Simulation summary

crystal & space group & case & theory & remark & result & expt. \\
\hline
CuNCO & Cm & - & r²SCAN+rVV10 & doubtful & hole effective mass m$_{h}$* harmonically averaged over directions 3.534 mₑ & - \\
C$_{28}$H$_{12}$F$_{4}$N$_{4}$O$_{2}$S$_{2}$ & P$\bar{1}$, no. 2 & 1 GPa & HSEsol & - & calculated E$_{g}$ 0.74 eV & - \\
RbLiGeF$_{6}$ & P312, no. 149 & - & DFT (PBEsol) & - & K$_{0}$ 30 GPa & - \\
ordered Cd$_{0.75}$Hg$_{0.25}$S$_{0.75}$Se$_{0.25}$ & P4/mmm, no. 123 & - & LAK & - & R(589 nm) 28.32 %; 589 nm refractive index 3.251; 193 nm refractive index 1.390; optical constant k at λ = 193 nm 1.669 & - \\
MnCdAl$_{2}$ & I4/mmm, no. 139 & - & MACE-MPA-0 (machine-learned potential) & not the ground state & lowest ω$_{opt}$(Γ) (< 0 if imaginary) 90.32 cm⁻¹ & - \\
ordered In$_{0.75}$Ga$_{0.25}$Sb & I$\bar{4}$2m, no. 121 & +2% axial strain along [110] at fixed cross-section & r2SCAN meta-GGA & - & strain energy E$_{s}$ 3.089 meV per atom; uniaxial normal stress (compression negative) 1.522 GPa & - \\
MgAu$_{5}$P & P4/mmm, no. 123 & - & SevenNet-l3i5 (machine-learned potential) & - & lowest ω$_{opt}$(Γ) (< 0 if imaginary) -56.12 cm⁻¹ & - \\
AgCuAl$_{2}$S$_{4}$ & I$\bar{4}$2m, no. 121 & 10 GPa & HSE06 hybrid DFT & doubtful & electron band mass 0.46 mₑ & - \\
TiInCl$_{6}$ & R$\bar{3}$, no. 148 & - & DFT-LDA & - & formation energy per atom -1.57 eV atom⁻¹ & - \\
PdAuIn$_{2}$ & P$\bar{3}$m1, no. 164 & - & MACE-MPA-0 (machine-learned potential) & without LO-TO splitting & maximum zone-center phonon frequency (no LO-TO splitting) 159 cm⁻¹ & - \\
URuGa & P$\bar{6}$2m, no. 189 & - & DFT (PBEsol) & - & calculated E$_{g}$ 0.00 eV & band gap 0 eV (ZrNiAl type, a metal, no gap) \\
HgPbSe & P3m1, no. 156 & - & r2SCAN meta-GGA & - & K$_{0}$ 21 GPa & - \\
LiCa$_{2}$AgP$_{2}$ & P$\bar{6}$m2, no. 187 & - & DFT (PBEsol) & - & K$_{0}$ 62 GPa & - \\
ordered Cs$_{1.5}$Rb$_{0.5}$Se & P$\bar{4}$m2, no. 115 & - & DFT-LDA & - & formation energy per atom -1.09 eV atom⁻¹ & - \\
Sn$_{2}$BiSbTe$_{5}$ & Cmc2$_{1}$, no. 36 & - & r2SCAN meta-GGA & - & volume per atom 37.4 Å^3/atom & - \\
SnGe2C & P3m1 & - & vdW-DF2 & - & electronic density of states near the Fermi level (within about 0.2 eV) 0.316 states/eV per atom & - \\
Fe$_{4}$Co$_{3}$Ni & I4/mmm, no. 139 & - & MACE-MPA-0 (machine-learned potential) & - & volume per atom 11.7 Å^3/atom & - \\
SrMnSeO$_{6}$ & P312, no. 149 & - & GW (G0W0@HSE06) & - & calculated E$_{g}$ 3.95 eV & - \\
Pd4NiCoSn2 & Pmmm & - & MS1 & - & magnetization M 0.21 μB/atom & - \\
KHgNO3Cl2 & P63/mmc & - & r2SCAN meta-GGA & - & volume per atom 19.9 Å^3/atom & - \\
TlNa$_{2}$AgO$_{2}$ & I4/mmm, no. 139 & - & DFT (PBEsol) & - & electronic density of states near the Fermi level (within about 0.2 eV) 0.053 states/eV per atom; Voigt–Reuss–Hill shear modulus 18.32 GPa; polycrystalline Young's modulus (Hill) 48.68 GPa; elastic tensor component C$_{11}$ 83.75 GPa; elastic tensor component C$_{12}$ 17.14 GPa; elastic tensor component C$_{13}$ 36.82 GPa & - \\
La$_{2}$Co$_{2}$O$_{5}$ & Pbam, no. 55 & - & r2SCAN meta-GGA & - & magnetization M 0.52 μB/atom & - \\
ordered In$_{0.625}$Ga$_{0.375}$Se & Pm, no. 6 & - & DFT (PBEsol) & - & volume per atom 24.1 Å^3/atom & - \\
Be2Si2P3As & C2 & - & sX-LDA & - & calculated E$_{g}$ (direct) 1.406 eV; hole effective mass m$_{h}$* harmonically averaged over directions 0.283 mₑ & - \\
ordered Ba$_{2}$CN$_{2}$BrI$_{0.5}$Cl$_{0.5}$ & P1, no. 1 & - & r2SCAN meta-GGA & - & calculated E$_{g}$ (direct) 4.282 eV & - \\
TiCu$_{2}$Al & P6$_{3}$/mmc, no. 194 & - & PET-OMat-S (machine-learned potential) & without LO-TO splitting & maximum zone-center phonon frequency (no LO-TO splitting) 342 cm⁻¹ & - \\
Mg2Ti2Ir2InAl & P-4m2 & +1% biaxial strain in the (001) plane & evGW0@r²SCAN & - & calculated E$_{g}$ (direct) 1.444 eV; median optical excitation energy 3.055 eV & - \\
Ba$_{2}$CoZnO$_{2}$S$_{2}$ & P3m1, no. 156 & - & HSE06 hybrid DFT & - & volume per atom 21.4 Å^3/atom & - \\
Pu2SOF2 & P-4m2 & P-4m2 order with 33% unlike pairs & DFT (PBEsol) & - & unit cell dimension a 4.172 Å; unit cell dimension c 5.844 Å; density 9.374 g cm⁻³; average distance from each atom to its closest neighbor 2.535 Å & - \\
NiGeO$_{2}$ & P4/nmm, no. 129 & - & r²SCAN+rVV10 & - & volume per atom 12.3 Å^3/atom & - \\
Nb$_{2}$V$_{2}$C$_{3}$ & C2/m, no. 12 & - & DFT-LDA & doubtful: it includes the strain energy of another functional's geometry & formation energy per atom -0.66 eV atom⁻¹ & - \\
RuCo3Si8 & Cmmm & - & r2SCAN meta-GGA & - & unit cell dimension a 7.573 Å; unit cell dimension b 10.98 Å; unit cell dimension c 3.778 Å; density 5.312 g cm⁻³; average distance from each atom to its closest neighbor 2.306 Å; d$_{min}$(Ru–first shell) 2.412 Å & - \\